First-principles data

Compound; Space group; Case; Theory; Result
Ni4 Ti3 Zn1; C2/m; -; GGA-PBEsol; volume per atom 13 Å3/atom
lacunar spinel V₄AlS₈; F4̄3m; Br_S (4-fold site), 1 in 16; PBEsol+DMFT; "highest long-lived on-site d-electron moment in the paramagnetic (PM) phase 1.391 μ_B; largest equal-time local magnetic moment of any d shell 2.181 μ_B"